Simulation summary

CuAu-type In0.5Ga0.5As / PET-MAD-S 1.6 (machine-learned potential) / volume 26 Å³ per atom
Sr4TaNbN2O6 (space group No. 38) / rSCAN (remark: doubtful: it includes the strain energy of another functional's geometry) / E_f -2.7 eV atom⁻¹
Sc3VN4 (space group No. 13) / r2SCAN / density of electronic states g(E) within roughly 0.4 eV on either side of the Fermi level 0.284 states/eV per atom / maximum atom-resolved spin moment 1.441 Bohr magnetons
Fr3HF2 (space group No. 164) / r2SCAN / calculated E_gap 3.0 eV
TiPd2Ag4 (space group C2/m), +0.5% uniaxial strain along [010] / PBEsol / density of electronic states g(E) within roughly 0.2 eV on either side of the Fermi level 0.485 states/eV per atom / energy difference ΔE with respect to the unstrained lattice 0.053 meV per atom / axial stress under uniaxial loading (tensile positive) 0.241 GPa
La2NiCu (space group No. 38) / PBEsol / volume 23 Å³ per atom
Zn2LuSbO6 (space group No. 12) / AM05 / reciprocal of the direction-averaged inverse hole effective mass 1.085 m_e
Sc4SbS2 (space group No. 63), -3% biaxial strain in the (001) plane / PET-OMAD-S (machine-learned potential) / energy difference ΔE with respect to the unstrained lattice 15.75 meV per atom / half-trace of the in-plane stress tensor (compression negative) -4.218 GPa